DFT results

LaBi3O4I4 in Amm2 by r²SCAN+rVV10 → layer thickness between outermost atomic planes 6.18 Å, monolayer strain on release from the crystal -0.2 %, interlayer spacing in the crystal 9.24 Å, d_min (interlayer, atom to atom) 4.20 Å
Ce2NiSiI2 in P3m1 by r²SCAN+rVV10 → absolute value of the spin moment μ_S at the Ce site (SOC included) 0.97 μB, absolute value of the spin moment μ_S at the Ni site (SOC included) 0.17 μB, net spin moment with SOC 1.99 μB per formula unit
Tb3ONSe2 in C2/m, Tb vacancy, site 4i at 0.19 0 0.68 by hybrid DFT (HSE06) (remark: 4f levels left out) → (3+/+) CTL above the VBM 0.44 eV, (3+/+) CTL below the CBM 2.50 eV, (2-/3-) CTL above the VBM 1.44 eV, (2-/3-) CTL below the CBM 1.49 eV
HfP2S6 in Fdd2, As_S center, site 16b at 0.01 0.23 0.17 by r²SCAN+rVV10 with HSE06 band edges → number of unpaired electrons in the +2 charge state 1, number of unpaired electrons in the +1 charge state 0.00, number of unpaired electrons in the 0 charge state 1, number of unpaired electrons in the -1 charge state 0.00